Calculated properties

amorphous Al2O3 with 7.2 OH per nm², reaction O-H* + WCl5 → O-WCl4* + HCl at a full inhibitor layer of acetic acid (bound by AcOH + OH* → C2H3O2* + H2O; 5.4 per nm²), less one molecule per cell,, 1.11 nm² cell, gas at 10 Pa | transition-state theory on optB88-vdW//r2SCAN+rVV10 (remark: not checked against measurements; from a constrained structure, not a true saddle; one patch of a glass that a learned potential made; the reference layer relaxed to a lower form; the slab has a lower form; with estimated vibrations) | log10 of the net rate per site in s⁻¹ at 250 °C, for this reaction in the absence of competing ones -15.5 | log10 of the net rate per site in s⁻¹ at 400 °C, for this reaction in the absence of competing ones -11.6 | log10 of the net rate per site in s⁻¹ at 550 °C, for this reaction in the absence of competing ones -9.5
reaction 29/4 NiSi2(s) + NiCp(NO)(g) → 1/4 Si3N4(s) + 33/4 NiSi(s) + 1/2 SiO2(s) + 5 SiC(s) + 5/2 H2(g) | r2SCAN+rVV10//rev-vdW-DF2 (remark: this method missed its lab check, putting depositions too far uphill) | reaction energy (electronic) -11.42 eV | ΔG_rxn (200 °C, each gas at 1 bar) -11.98 eV | ΔG_rxn (300 °C, each gas at 1 bar) -11.99 eV | ΔG_rxn (400 °C, each gas at 1 bar) -12.01 eV
O_i in a-In-Ga-O (In:Ga = 2:1) | HSE06 (relaxed in HSE06) (remark: a learned potential made the glass; not checked against measurements, and a related check on crystals missed) | transition energy E(0/-2), standard deviation over sites 0.21 eV | transition energy E(0/-1), standard deviation over sites 0.36 eV | transition energy E(-1/-2), standard deviation over sites 0.16 eV | intersite standard deviation of the height of the (0/-2) level above the top of the valence band 0.22 eV | intersite standard deviation of the height of the (0/-1) level above the top of the valence band 0.35 eV | intersite standard deviation of the height of the (-1/-2) level above the top of the valence band 0.21 eV
CH3CH(ads) → CH3C(ads) + H(ads) on Si-terminated PtSi(011) (axes b < a < c) | rev-vdW-DF2 | TS C···H distance (bond cleavage) 1.84 Å | modulus of the imaginary harmonic frequency of the transition structure on a rigid slab 967 cm⁻¹ | net Bader charge on the adsorbate in the activated complex -1.23 e | zero-point vibrational energy correction to the forward reaction barrier -0.17 eV